{"formula": "Pt5ZnSe", "sg": "P4/mmm", "xc": "GGA-PBEsol", "mean atomic volume [Å³/atom]": 15.8}
{"formula": "ordered Cs0.5Rb1.5Te", "sg": "P-4m2", "xc": "rMS-RPBEl", "mean atomic volume [Å³/atom]": 59.0}